DFT results

## amorphous InGaZnO4 with 6.9 OH per nm², surface O atom (bonded to Ga, and to Ta of the adsorbate; 0.3 Å above the adsorbate-free surface's top heavy atom) beside the adsorbed product of the step O-TaCl4* + H2O → O-TaCl3(OH)* + HCl (earlier: TaCl5 binds at O-H and loses Cl as HCl), coverage 0.86 per nm²
r2SCAN ΔSCF on r2SCAN+rVV10 geometries results
remark: its lab check passed, but had no case like this; one small patch, and a learned potential made the glass; the surface is metastable, as it has a lower form; the product may have lower forms
core-level O 1s binding energy (from the vacuum level of the adsorbate-free surface, calibrated to one measured line): 536.23 eV
core-level O 1s binding-energy shift (relative to the substrate's own line): 1.68 eV
initial-state part of the O 1s shift (relative to the substrate's own line): 1.25 eV
final-state (screening) part of the O 1s shift (relative to the substrate's own line): 0.43 eV

## SiO2 (amorphous, 4.1 surface OH per nm²), surface O atom (bonded to 2 Si, and to Zr of the adsorbate; 1.2 Å below the adsorbate-free surface's top heavy atom; one of 2 alike) beside intact adsorbed Zr(NMe2)4, coverage 0.69 per nm²
HSE06 ΔSCF on r2SCAN+rVV10 geometries results
remark: its lab check passed, but had no case like this; one small patch, and a learned potential made the glass; the surface is metastable, as it has a lower form; at best metastable, as a reacted form is lower
core-level O 1s binding energy (from the vacuum level of the adsorbate-free surface, calibrated to one measured line): 537.53 eV
core-level O 1s binding-energy shift (relative to the substrate's own line): -0.64 eV

## hydroxylated (0001) surface of α-Al2O3 with a bridging OH density of 15.3 nm⁻², surface O atom (bonded to H and 2 Al, and to Al of the adsorbate; 0.1 Å above the adsorbate-free surface's top heavy atom; one of 2 alike) beside the adsorbed product of the step O-H* + AlCl3 → O-AlCl2* + HCl, coverage 0.73 per nm²
HSE06 ΔSCF on r2SCAN+rVV10 geometries results
remark: its lab check passed, but had no case like this; the product may have lower forms
core-level O 1s binding energy (from the vacuum level of the adsorbate-free surface, calibrated to one measured line): 536.52 eV
core-level O 1s binding-energy shift (relative to the substrate's own line): 2.37 eV

## amorphous HfO2 with 6.7 OH per nm², O atom (bonded to C, and to Hf of the surface; accepting an H bond from O) of intact adsorbed hexafluoroacetylacetone (enol), coverage 0.84 per nm²
PBEsol ΔSCF on r2SCAN+rVV10 geometries results
remark: its lab check passed, but had no case like this; one small patch, and a learned potential made the glass; at best metastable, as a reacted form is lower; a bond of the surface opens
core-level O 1s binding energy (from the vacuum level of the adsorbate-free surface, calibrated to one measured line): 536.65 eV
core-level O 1s binding-energy shift (relative to the substrate's own line): 2.14 eV